DFT results

crystal; space group; system; theory; remark; energy of formation [eV per atom]
MgTi3Fe8; R3m; -; BEEF-vdW; doubtful: it includes the strain energy of another functional's geometry; -0.2
ordered Hg0.25Mg0.75S; R3m; -; AM05; doubtful: it includes the strain energy of another functional's geometry; -1.0
PtAl4Si; P4/mmm; -; DFT (PBEsol); -; -0.5
AgIn6Sn; P4/mmm; -; MACE-MPA-0 (machine-learned potential); -; 0.0
AlSF; Amm2; -; r²SCAN+D3(BJ); -; -2.0
TiCo3Ni5; Imm2; -; OFR2; doubtful: it includes the strain energy of another functional's geometry; -0.1
Hg2Cd4S2Te3Se; Cm; -; DFT (PBEsol); -; -0.4
YNi; P63/mmc; -; hybrid DFT (HSE06); -; -0.4
La2Pd2Cu; C2/m; -; PET-MAD-S 1.6 (machine-learned potential); -; -0.7
PbCd4S5; I4/mmm; -; DFT (PBEsol); -; -0.5
SrAg6Si2; P4/mmm; -; SCAN+rVV10; -; -0.2
WMoSTe3; P3m1; -; r²SCAN+rVV10; -; -0.3
MgTaRuIr; F-43m; -; MACE-MPA-0 (machine-learned potential); -; -0.5
TiCrFe2Ir2Al2; P-4m2; -; DFT (PBEsol); not the ground state; -0.5
Sn3Ge6Si5; R3m; -; PET-MAD-S 1.6 (machine-learned potential); -; 0.1
In3Al3P4As2; P3m1; -; hybrid DFT (HSE06); -; -0.5
Pb2Si5C5Sn2; R3m; -; MACE-MPA-0 (machine-learned potential); -; 0.4
MgHg2ZnTe4; P3m1; -; PET-OMAD-S (machine-learned potential); -; -0.4
Cs3H2F; Immm; -; PBEsol+D3; -; -1.1
Li2PbSn; F-43m; -; SevenNet-0 (machine-learned potential); -; -0.2
In3Al4As6Sb; Imm2; -; hybrid DFT (HSE06); -; -0.5
Ni8AgAu3; P-6m2; -; DFT (r2SCAN); doubtful: it includes the strain energy of another functional's geometry; 0.3
HfVMo2N2; Amm2; -; SCAN+rVV10; doubtful: it includes the strain energy of another functional's geometry; -0.8
Co2Cu2In2BiSb; P1; P1-type order, 50% pairs of dissimilar atoms; DFT (r2SCAN); -; 0.2